Relaxed structures from a DFT study of [CH3][N]1[Si]2[N]([CH3])[C]12[CH3] adsorbed on Co(0001)

They can include metastable forms and reference structures, such as a clean host or a free molecule. Learned potentials proposed many of the starting structures, and made any amorphous part.

A slab (C4Co64H9N2Si, net moment 102.6 μB), relaxed in rev-vdW-DF2 with the first 32 atoms held:
80
Lattice="9.913 0 0 -4.9565 8.5849 0 0 0 25" pbc="T T F"
Co 0 1.431 6
Co 2.478 1.431 6
Co 4.957 1.431 6
Co 7.435 1.431 6
Co -1.239 3.577 6
Co 1.239 3.577 6
Co 3.717 3.577 6
Co 6.196 3.577 6
Co -2.478 5.723 6
Co 0 5.723 6
Co 2.478 5.723 6
Co 4.957 5.723 6
Co -3.717 7.87 6
Co -1.239 7.87 6
Co 1.239 7.87 6
Co 3.717 7.87 6
Co 1.239 0.715 8.001
Co 3.717 0.715 8.001
Co 6.196 0.715 8.001
Co 8.674 0.715 8.001
Co 0 2.862 8.001
Co 2.478 2.862 8.001
Co 4.957 2.862 8.001
Co 7.435 2.862 8.001
Co -1.239 5.008 8.001
Co 1.239 5.008 8.001
Co 3.717 5.008 8.001
Co 6.196 5.008 8.001
Co -2.478 7.154 8.001
Co 0 7.154 8.001
Co 2.478 7.154 8.001
Co 4.957 7.154 8.001
Co 0.01 1.43 10.028
Co 2.485 1.429 10.036
Co 4.955 1.424 10.026
Co 7.436 1.427 10.018
Co -1.23 3.576 10.032
Co 1.248 3.577 10.032
Co 3.719 3.587 10.04
Co 6.2 3.571 10.017
Co -2.468 5.725 10.029
Co 0.008 5.723 10.033
Co -3.723 7.861 10.041
Co -1.233 7.869 10.039
Co 1.254 7.856 10.042
Co 2.484 5.721 10.083
Co 4.951 5.733 10.055
Co 3.727 7.85 10.054
Co 6.182 0.734 11.947
Co 8.689 0.746 11.938
Co 4.97 2.836 11.946
Co 6.234 5 11.94
Co 1.24 0.71 11.973
Co 3.714 0.71 11.982
Co 2.474 2.849 11.974
Co 0 2.856 11.973
Co 7.444 2.862 11.961
Co -1.241 5.004 11.975
Co 1.19 4.976 12.025
Co 3.776 4.973 12.041
Co -2.478 7.153 11.975
Co -0.011 7.153 11.976
Co 2.481 7.218 12.042
Co 4.962 7.153 12.122
N 4.015 5.317 14.004
Si 2.162 5.543 13.958
C 4.293 6.763 14.019
N 2.904 7.255 14.005
H 8.021 0.728 14.513
H 5.868 4.411 14.519
H 6.404 0.004 14.686
H 4.422 3.388 14.696
C 4.809 4.408 14.832
C 2.523 8.403 14.828
H -3.72 6.832 15.027
H -4.599 8.367 15.027
C 5.194 7.279 15.115
H 4.745 4.682 15.899
H 2.722 8.213 15.896
H 4.786 7.046 16.118
